crystal  case  functional  result
gaseous GeMe2I  name: iododimethylgermanium  ωB97M-V//ωB97X-D3(BJ)  E(cation, optimized) − E(cation, neutral geometry) -0.97 eV; anion relaxation energy (E_relaxed − E_neutral geometry) -0.85 eV
gaseous OsOCl4  name: tetrachlorooxoosmium  ωB97M-V//ωB97X-D3(BJ)  E(cation, optimized) − E(cation, neutral geometry) -0.08 eV; anion relaxation energy (E_relaxed − E_neutral geometry) -0.69 eV
gaseous RuI2(CO)3  name: tricarbonyldiiodoruthenium  ωB97M-V//ωB97X-D3(BJ)  ΔE for cation relaxation from the neutral equilibrium structure to a rearranged structure -0.54 eV; anion relaxation energy (E_relaxed − E_neutral geometry) -0.33 eV
gaseous Al(OiPr)3  name: triisopropoxoaluminium  ωB97M-V//ωB97X-D3(BJ)  E(cation, optimized) − E(cation, neutral geometry) -0.69 eV